formula  space group  case  functional  remark  result
CuNbO3 (copper niobium oxide)  P21/c, no. 14  tungsten at the niobium position (W_Nb)  r2SCAN with HSE06 band edges  further charges may be stable  transition level above valence band (+1/0) 1.75 eV; transition level below conduction band (+1/0) 0.07 eV
monoclinic ZrO2  P21/c, no. 14  tungsten interstitial (W_i)  r2SCAN with HSE06 band edges  further charges may be stable  transition level above valence band (+3/+2) 3.08 eV; transition level below conduction band (+3/+2) 2.13 eV; transition level above valence band (+2/+1) 3.65 eV; transition level below conduction band (+2/+1) 1.56 eV; transition level above valence band (+1/0) 4.17 eV; transition level below conduction band (+1/0) 1.04 eV
NaSmSe2 (sodium samarium selenide)  R-3m, no. 166  samarium self-interstitial (Sm_i)  r2SCAN+rVV10 with HSE06 band edges  further charges may be stable; 4f levels left out  transition level above valence band (+3/+2) 1.97 eV; transition level below conduction band (+3/+2) 0.57 eV
Ta2PdS6 (tantalum palladium sulfide)  C2/m, no. 12  tungsten at the tantalum position (W_Ta)  HSE  further charges may be stable  transition level above valence band (+1/0) 0.18 eV; transition level below conduction band (+1/0) 0.13 eV